Relaxed structures from a DFT study of Zr on Si's site at the 30° Shockley partial in Si (Fd-3m)

They can include metastable forms and reference structures, such as a clean host or a free molecule. Learned potentials proposed many of the starting structures, and made any amorphous part.

The defect in the perfect supercell (Si575Zr, charge +1), relaxed in r2SCAN:
576
Lattice="20.0042 -18.8602 0 20.0042 18.8602 0 0 0 15.3993" pbc="T T T"
Si 22.226 -15.718 -0.001
Si 8.887 -6.288 -0.001
Si 35.578 -3.921 0.005
Si 4.444 -3.146 0.001
Si 4.444 -0.788 -0.001
Si 37.794 -0.777 -0.001
Si 0.006 0.003 0.001
Si 6.666 -0.006 -0.001
Si 13.334 -0.003 -0.001
Si 13.335 2.355 0.001
Si 20.001 2.359 0
Si 8.887 3.132 0
Si 15.558 3.139 0.004
Si 15.558 5.496 0.01
Si 22.223 5.502 0.002
Si 11.11 6.269 0.004
Si 17.779 6.285 0.008
Si 24.445 6.287 -0.001
Si 11.109 8.626 0.004
Si 17.78 8.643 0.011
Si 24.445 8.645 0.002
Si 20.002 9.429 0.009
Si 26.667 9.43 0
Si 20.007 11.788 0.011
Si 26.669 11.788 0.001
Si 22.228 12.572 0.005
Si 22.227 14.93 0.001
Si 17.795 15.723 0.004
Si 13.365 9.315 0.051
Si 13.572 11.62 0.145
Si 15.676 12.581 0.051
Si 18.891 -15.716 1.923
Si 18.889 -13.358 1.922
Si 25.558 -13.362 1.922
Si 14.444 -12.57 1.922
Si 21.111 -12.575 1.922
Si 14.443 -10.212 1.922
Si 21.109 -10.217 1.92
Si 27.78 -10.223 1.919
Si 16.666 -9.429 1.921
Si 23.331 -9.434 1.92
Si 9.997 -7.072 1.923
Si 16.666 -7.071 1.92
Si 23.332 -7.076 1.913
Si 30.029 -7.088 1.882
Si 12.219 -6.287 1.922
Si 18.887 -6.286 1.92
Si 25.556 -6.293 1.909
Si 32.278 -6.326 1.934
Si 5.555 -3.93 1.925
Si 12.222 -3.929 1.922
Si 18.89 -3.927 1.92
Si 25.57 -3.934 1.902
Si 32.249 -3.949 1.879
Si 27.802 -3.159 1.894
Si 7.777 -3.146 1.925
Si 14.445 -3.144 1.922
Si 21.113 -3.142 1.917
Si 34.463 -3.143 1.922
Si 1.115 -0.783 1.926
Si 7.778 -0.789 1.924
Si 14.446 -0.786 1.924
Si 21.113 -0.784 1.92
Si 27.79 -0.795 1.902
Si 34.455 -0.783 1.92
Si 3.336 0 1.925
Si 10 -0.006 1.925
Si 16.668 -0.001 1.925
Si 23.336 0 1.917
Si 30.009 0.001 1.908
Si 36.678 0.002 1.923
Si 3.334 2.358 1.923
Si 10 2.35 1.925
Si 16.668 2.357 1.93
Si 23.335 2.359 1.921
Si 30.006 2.362 1.913
Si 36.673 2.36 1.922
Si 5.556 3.14 1.923
Si 12.222 3.133 1.928
Si 18.89 3.143 1.927
Si 25.557 3.143 1.919
Si 32.227 3.148 1.92
Si 12.225 5.489 1.932
Si 18.889 5.501 1.933
Si 25.556 5.502 1.923
Si 32.226 5.506 1.921
Si 7.777 6.279 1.923
Si 21.111 6.287 1.929
Si 27.778 6.289 1.921
Si 21.112 8.645 1.934
Si 27.778 8.647 1.924
Si 10.002 9.414 1.922
Si 16.675 9.423 1.942
Si 23.334 9.43 1.929
Si 30.001 9.43 1.923
Si 23.337 11.788 1.932
Si 25.558 12.573 1.927
Si 18.903 14.933 1.932
Si 21.122 15.719 1.929
Si 14.459 6.24 1.959
Si 14.468 8.583 1.977
Si 16.734 11.786 1.978
Si 18.938 12.574 1.96
Si 20.003 -16.501 3.847
Si 22.225 -15.717 3.848
Si 15.555 -13.357 3.846
Si 22.224 -13.359 3.846
Si 17.777 -12.573 3.847
Si 24.447 -12.576 3.846
Si 11.109 -10.213 3.847
Si 17.776 -10.215 3.845
Si 24.447 -10.217 3.843
Si 13.331 -9.429 3.847
Si 19.998 -9.43 3.845
Si 26.671 -9.435 3.843
Si 13.331 -7.071 3.846
Si 19.999 -7.072 3.842
Si 26.681 -7.077 3.827
Si 15.552 -6.286 3.844
Si 22.222 -6.288 3.839
Si 28.909 -6.291 3.815
Si 8.889 -3.93 3.849
Si 15.556 -3.928 3.846
Si 22.23 -3.929 3.837
Si 28.9 -3.935 3.827
Si 31.123 -3.159 3.814
Si 11.111 -3.146 3.849
Si 17.778 -3.142 3.846
Si 24.455 -3.146 3.831
Si 4.446 -0.786 3.85
Si 11.112 -0.789 3.849
Si 17.778 -0.783 3.85
Si 24.45 -0.787 3.837
Si 31.123 -0.795 3.826
Si 37.787 -0.784 3.849
Si 0.001 0.001 3.849
Si 6.668 -0.002 3.849
Si 20 0.002 3.846
Si 26.675 -0.008 3.831
Si 33.341 0 3.843
Si 6.667 2.356 3.848
Si 26.672 2.353 3.838
Si 33.339 2.359 3.843
Si 8.889 3.139 3.85
Si 22.222 3.145 3.848
Si 28.892 3.144 3.839
Si 35.561 3.144 3.846
Si 8.889 5.498 3.849
Si 28.891 5.503 3.843
Si 24.444 6.287 3.849
Si 31.113 6.289 3.846
Si 26.666 9.433 3.849
Si 8.886 -6.288 3.85
Si 35.567 -3.929 3.854
Si 4.446 -3.143 3.852
Si 13.334 -0.004 3.851
Si 13.335 2.353 3.854
Si 20 2.36 3.852
Si 15.561 3.127 3.866
Si 15.566 5.479 3.882
Si 22.221 5.503 3.854
Si 11.112 6.28 3.853
Si 17.781 6.283 3.863
Si 11.113 8.639 3.854
Si 17.781 8.643 3.869
Si 24.444 8.646 3.854
Si 13.337 9.417 3.871
Si 20.005 9.428 3.864
Si 13.349 11.778 3.894
Si 20.026 11.787 3.883
Si 26.667 11.79 3.852
Si 15.57 12.573 3.872
Si 22.241 12.573 3.868
Si 22.23 14.932 3.855
Si 17.785 15.718 3.853
Si 18.89 -15.717 5.772
Si 18.889 -13.358 5.771
Si 25.558 -13.361 5.771
Si 14.443 -12.572 5.77
Si 21.112 -12.574 5.771
Si 14.442 -10.214 5.77
Si 21.111 -10.216 5.768
Si 27.781 -10.218 5.77
Si 9.997 -9.429 5.772
Si 16.664 -9.43 5.77
Si 23.334 -9.432 5.767
Si 9.999 -7.071 5.773
Si 16.662 -7.072 5.767
Si 23.337 -7.074 5.759
Si 30.009 -7.075 5.753
Si 12.221 -6.287 5.772
Si 18.882 -6.287 5.763
Si 25.563 -6.29 5.753
Si 32.231 -6.291 5.819
Si 5.557 -3.929 5.776
Si 12.223 -3.929 5.772
Si 18.891 -3.929 5.767
Si 25.562 -3.931 5.757
Si 32.231 -3.933 5.752
Si 7.779 -3.145 5.775
Si 14.446 -3.145 5.772
Si 21.114 -3.143 5.762
Si 27.785 -3.147 5.754
Si 34.452 -3.144 5.776
Si 1.111 -0.786 5.774
Si 7.78 -0.787 5.774
Si 14.447 -0.787 5.775
Si 21.113 -0.785 5.767
Si 27.785 -0.788 5.757
Si 34.451 -0.785 5.77
Si 3.333 -0.001 5.774
Si 10.002 -0.002 5.774
Si 16.669 -0.003 5.78
Si 23.335 0 5.762
Si 30.008 -0.005 5.753
Si 36.673 0.001 5.773
Si 3.332 2.357 5.772
Si 10.001 2.356 5.774
Si 16.669 2.355 5.791
Si 23.335 2.358 5.769
Si 30.005 2.357 5.76
Si 36.672 2.359 5.771
Si 5.555 3.141 5.773
Si 12.223 3.142 5.778
Si 18.89 3.145 5.781
Si 25.558 3.142 5.764
Si 32.226 3.145 5.767
Si 12.222 5.501 5.781
Si 18.888 5.505 5.789
Si 25.557 5.501 5.77
Si 32.225 5.503 5.769
Si 7.777 6.284 5.773
Si 14.443 6.29 5.794
Si 21.111 6.287 5.783
Si 27.777 6.293 5.766
Si 21.109 8.646 5.79
Si 27.778 8.65 5.771
Si 14.441 8.651 5.809
Si 10 9.426 5.776
Si 16.664 9.432 5.793
Si 23.333 9.43 5.782
Si 16.661 11.79 5.809
Si 23.339 11.788 5.792
Si 18.886 12.574 5.795
Si 25.561 12.573 5.783
Si 18.891 14.932 5.781
Si 21.114 15.716 5.778
Si 20.002 -16.502 7.696
Si 22.224 -15.718 7.697
Si 15.555 -13.357 7.694
Si 22.223 -13.36 7.695
Si 17.777 -12.573 7.695
Si 24.445 -12.576 7.696
Si 11.11 -10.212 7.696
Si 17.776 -10.215 7.694
Si 24.444 -10.217 7.692
Si 13.332 -9.428 7.696
Si 19.997 -9.431 7.692
Si 26.666 -9.433 7.693
Si 13.333 -7.071 7.696
Si 19.99 -7.073 7.685
Si 26.666 -7.074 7.681
Si 8.891 -6.287 7.7
Si 15.555 -6.287 7.695
Si 22.207 -6.287 7.676
Si 28.891 -6.29 7.675
Si 8.891 -3.929 7.699
Si 15.558 -3.929 7.696
Si 22.222 -3.928 7.686
Si 28.895 -3.931 7.679
Si 35.558 -3.928 7.706
Si 4.444 -3.145 7.7
Si 11.113 -3.145 7.698
Si 17.781 -3.146 7.695
Si 24.444 -3.142 7.68
Si 31.116 -3.142 7.674
Si 4.445 -0.787 7.698
Si 11.114 -0.787 7.698
Si 17.782 -0.789 7.7
Si 24.445 -0.784 7.685
Si 31.116 -0.781 7.681
Si 37.785 -0.785 7.698
Si -0.001 0 7.699
Si 6.667 -0.002 7.698
Si 13.336 -0.002 7.699
Si 20.003 -0.001 7.696
Si 26.667 0.002 7.681
Si 33.338 0.003 7.692
Si 6.667 2.356 7.697
Si 13.335 2.357 7.702
Si 20.003 2.358 7.701
Si 26.669 2.361 7.688
Si 33.338 2.362 7.692
Si 8.889 3.141 7.699
Si 22.225 3.142 7.697
Si 35.56 3.145 7.695
Si 15.553 3.154 7.712
Si 28.886 3.158 7.677
Si 8.888 5.499 7.699
Si 15.546 5.519 7.727
Si 22.225 5.501 7.703
Si 28.889 5.513 7.687
Si 11.11 6.287 7.704
Si 17.772 6.295 7.714
Si 24.447 6.285 7.699
Si 31.113 6.29 7.693
Si 11.109 8.647 7.707
Si 24.447 8.643 7.703
Si 17.765 8.655 7.726
Si 13.328 9.443 7.738
Si 19.991 9.433 7.715
Si 26.669 9.43 7.7
Si 19.982 11.792 7.728
Si 26.674 11.788 7.703
Si 15.542 12.573 7.738
Si 22.212 12.573 7.713
Si 22.226 14.931 7.702
Si 17.777 15.717 7.704
Si 13.313 11.803 7.782
Si 18.89 -15.716 9.621
Si 18.888 -13.358 9.619
Si 25.556 -13.362 9.62
Si 14.444 -12.569 9.619
Si 21.109 -12.575 9.619
Si 14.444 -10.211 9.62
Si 21.107 -10.217 9.617
Si 27.777 -10.22 9.618
Si 9.999 -9.43 9.622
Si 16.667 -9.428 9.62
Si 23.327 -9.433 9.614
Si 29.997 -9.431 9.629
Si 10.001 -7.072 9.624
Si 16.667 -7.07 9.619
Si 23.303 -7.075 9.599
Si 30.005 -7.07 9.6
Si 12.223 -6.287 9.623
Si 18.889 -6.287 9.617
Si 25.512 -6.287 9.581
Si 5.556 -3.93 9.624
Si 12.224 -3.929 9.622
Si 18.892 -3.93 9.619
Si 25.551 -3.928 9.604
Si 32.225 -3.931 9.598
Si 7.778 -3.146 9.623
Si 14.446 -3.144 9.622
Si 21.113 -3.144 9.615
Si 27.774 -3.139 9.599
Si 34.446 -3.138 9.629
Si 1.112 -0.786 9.622
Si 7.779 -0.788 9.622
Si 14.447 -0.786 9.623
Si 21.114 -0.785 9.619
Si 27.778 -0.778 9.604
Si 34.451 -0.78 9.617
Si 3.334 -0.002 9.622
Si 10.001 -0.003 9.623
Si 16.669 -0.001 9.623
Si 23.337 0 9.615
Si 29.988 0.042 9.581
Si 36.674 0.003 9.622
Si 3.332 2.356 9.621
Si 10.001 2.354 9.622
Si 16.668 2.358 9.628
Si 23.337 2.358 9.62
Si 29.996 2.389 9.6
Si 36.672 2.362 9.62
Si 5.554 3.14 9.622
Si 12.223 3.14 9.625
Si 18.89 3.145 9.626
Si 25.558 3.143 9.617
Si 32.226 3.152 9.615
Si 12.222 5.498 9.627
Si 18.888 5.504 9.632
Si 25.558 5.501 9.622
Si 32.226 5.509 9.618
Si 7.774 6.282 9.623
Si 21.111 6.287 9.628
Si 27.78 6.288 9.619
Si 21.11 8.646 9.633
Si 27.781 8.646 9.623
Si 23.333 9.429 9.628
Si 23.336 11.787 9.629
Si 25.558 12.572 9.626
Si 18.894 14.932 9.627
Si 21.116 15.716 9.626
Si 14.431 6.318 9.655
Si 14.411 8.69 9.693
Si 16.645 9.445 9.653
Si 16.614 11.806 9.692
Si 18.856 12.574 9.656
Si 32.227 -6.289 9.754
Si 20.003 -16.5 11.545
Si 22.224 -15.719 11.546
Si 15.557 -13.351 11.544
Si 22.22 -13.36 11.544
Si 17.78 -12.569 11.545
Si 24.441 -12.58 11.544
Si 11.11 -10.213 11.546
Si 17.778 -10.212 11.544
Si 24.438 -10.221 11.54
Si 13.332 -9.429 11.546
Si 20 -9.429 11.544
Si 26.658 -9.439 11.539
Si 13.334 -7.071 11.547
Si 19.998 -7.071 11.543
Si 26.601 -7.076 11.498
Si 8.888 -6.288 11.548
Si 15.556 -6.287 11.546
Si 22.219 -6.287 11.539
Si 28.796 -6.28 11.453
Si 8.889 -3.93 11.548
Si 15.557 -3.929 11.546
Si 22.223 -3.928 11.54
Si 28.882 -3.922 11.525
Si 35.575 -3.93 11.544
Si 4.444 -3.146 11.549
Si 11.112 -3.145 11.547
Si 17.78 -3.144 11.545
Si 24.446 -3.143 11.534
Si 31.076 -3.056 11.453
Si 4.444 -0.788 11.547
Si 11.113 -0.787 11.547
Si 17.78 -0.786 11.547
Si 24.447 -0.785 11.539
Si 37.79 -0.779 11.546
Si 31.097 -0.719 11.498
Si 0.003 0.002 11.546
Si 6.666 -0.005 11.547
Si 13.335 -0.003 11.548
Si 20.002 0 11.545
Si 26.669 0.001 11.535
Si 33.342 0.013 11.539
Si 6.664 2.352 11.546
Si 13.335 2.355 11.55
Si 20.002 2.359 11.549
Si 26.669 2.36 11.541
Si 33.34 2.37 11.54
Si 8.887 3.136 11.547
Si 22.224 3.143 11.547
Si 28.89 3.149 11.539
Si 35.564 3.153 11.544
Si 8.884 5.492 11.546
Si 28.891 5.506 11.545
Si 11.109 6.277 11.549
Si 24.446 6.286 11.548
Si 31.114 6.289 11.545
Si 11.117 8.633 11.545
Si 26.668 9.43 11.549
Si 26.67 11.788 11.549
Si 22.227 14.93 11.55
Si 17.787 15.721 11.548
Si 15.556 3.141 11.552
Si 15.555 5.499 11.557
Si 22.223 5.502 11.551
Si 17.776 6.289 11.558
Si 17.772 8.649 11.563
Si 24.446 8.644 11.551
Si 19.997 9.43 11.558
Si 13.295 9.537 11.62
Si 20.003 11.789 11.557
Si 15.443 12.572 11.62
Si 22.225 12.572 11.553
Si 13.147 11.923 11.873
Si 29.776 -7.245 13.317
Si 32.315 -3.654 13.316
Si 18.905 -15.699 13.472
Si 25.534 -13.388 13.47
Si 18.896 -13.345 13.47
Si 14.444 -12.571 13.471
Si 21.117 -12.568 13.471
Si 27.734 -10.282 13.467
Si 14.444 -10.213 13.471
Si 21.113 -10.211 13.469
Si 16.666 -9.429 13.471
Si 23.334 -9.43 13.468
Si 9.999 -7.072 13.473
Si 16.666 -7.071 13.47
Si 23.328 -7.072 13.466
Si 12.221 -6.287 13.472
Si 18.887 -6.286 13.469
Si 25.549 -6.287 13.453
Si 5.555 -3.93 13.474
Si 12.223 -3.929 13.472
Si 18.891 -3.928 13.469
Si 25.556 -3.929 13.459
Si 7.778 -3.146 13.473
Si 14.445 -3.145 13.472
Si 21.113 -3.143 13.467
Si 27.779 -3.142 13.45
Si 34.544 -3.056 13.466
Si 1.108 -0.789 13.472
Si 7.778 -0.788 13.472
Si 14.446 -0.786 13.473
Si 21.113 -0.785 13.469
Si 27.781 -0.783 13.46
Si 34.496 -0.718 13.466
Si 3.329 -0.009 13.473
Si 10 -0.004 13.473
Si 16.669 -0.002 13.473
Si 23.336 0 13.466
Si 30.001 0.009 13.452
Si 36.709 0.043 13.471
Si 3.323 2.346 13.471
Si 10 2.354 13.472
Si 16.669 2.356 13.476
Si 23.335 2.359 13.471
Si 30.003 2.367 13.466
Si 36.69 2.391 13.47
Si 5.543 3.121 13.472
Si 12.222 3.138 13.475
Si 18.89 3.143 13.475
Si 25.558 3.143 13.468
Si 32.227 3.147 13.468
Si 12.223 5.496 13.474
Si 18.889 5.502 13.48
Si 25.557 5.502 13.472
Si 32.226 5.506 13.47
Si 7.747 6.236 13.471
Si 14.446 6.279 13.481
Si 21.111 6.287 13.478
Si 27.779 6.289 13.471
Si 14.443 8.635 13.476
Si 21.111 8.645 13.48
Si 27.779 8.647 13.473
Si 9.947 9.311 13.465
Si 16.663 9.431 13.491
Si 23.334 9.429 13.477
Si 30.002 9.43 13.472
Si 16.675 11.791 13.476
Si 23.337 11.787 13.477
Si 18.896 12.572 13.482
Si 25.558 12.572 13.475
Si 18.894 14.93 13.474
Si 21.115 15.714 13.476
Zr 31.798 -5.985 14.213
Si 28.884 -6.324 15.343
Si 31.146 -3.124 15.342
Si 20.005 -16.498 15.397
Si 15.556 -13.353 15.396
Si 22.222 -13.359 15.397
Si 17.779 -12.57 15.396
Si 24.444 -12.579 15.397
Si 11.109 -10.213 15.396
Si 17.778 -10.213 15.395
Si 24.44 -10.219 15.394
Si 13.332 -9.429 15.396
Si 20 -9.429 15.395
Si 26.665 -9.447 15.392
Si 13.332 -7.071 15.396
Si 19.998 -7.071 15.393
Si 26.655 -7.087 15.378
Si 15.554 -6.287 15.396
Si 22.219 -6.287 15.391
Si 8.889 -3.93 15.398
Si 15.557 -3.928 15.396
Si 22.224 -3.928 15.391
Si 28.918 -3.947 15.351
Si 11.111 -3.145 15.397
Si 17.779 -3.143 15.395
Si 24.448 -3.144 15.386
Si 11.112 -0.788 15.397
Si 17.78 -0.785 15.398
Si 24.447 -0.785 15.39
Si 31.126 -0.766 15.376
Si 20.002 0 15.396
Si 26.67 -0.001 15.386
Si 33.353 0.01 15.392
Si 6.664 2.351 15.397
Si 26.669 2.359 15.392
Si 33.34 2.368 15.394
Si 22.223 3.144 15.397
Si 28.89 3.148 15.392
Si 35.565 3.15 15.397
Si 8.884 5.487 15.398
Si 28.89 5.506 15.395
Si 31.113 6.289 15.395
